Calculated properties

PBEsol run on orthorhombic tantalum disilicide [Cmcm, No. 63] finished: theoretical density = 8.869 g/cm^3, avg. NN distance rNN = 2.517 Å, lattice parameter a = 3.542 Å, b-axis length = 14.05 Å, unit cell dimension c = 3.567 Å, shortest Ta nearest-neighbor distance = 2.615 Å [expt.: TaSi2 (P6222): density 9.1 g/cm³ (ceramic, 298 K)]
TPSS run on rhombohedral Li6CdZn [R-3m, No. 166], ε_biax = -1.2% in the (0001) plane finished: average DOS within approximately ±0.2 eV of the Fermi level = 0.448 states/eV per atom, energy difference ΔE with respect to the unstrained lattice = 1.355 meV per atom, average in-plane stress (σxx + σyy)/2 (tensile > 0) = -0.649 GPa
PBE run on Ge2Bi3SbTe8, 2D sheet finished: CBM depth below vacuum = 4.12 eV
r2SCAN run on hexagonal WVS2Te2 [P-6m2, No. 187], lattice fixed to that of WMoS2Te2 finished: average DOS within approximately ±0.2 eV of the Fermi level = 0.237 states/eV per atom, DOS spin polarization near EF = -80.13 %, highest spin magnetic moment among all atomic sites = 0.966 μB